GGA-PBEsol predicts that Cu self-diffusion along the Σ19 (331)[1-10] symmetric tilt grain boundary in fcc Cu (remark: the same calculation in r2SCAN missed its lab check) has an activation enthalpy of diffusion in the [11̄0] direction, including any defect formation enthalpy of 1.18 eV, an activation enthalpy of diffusion in the [116̄] direction, including any defect formation enthalpy of 1.27 eV and a change in diffusion activation energy from bulk to boundary (direction of lowest activation energy) of -0.89 eV.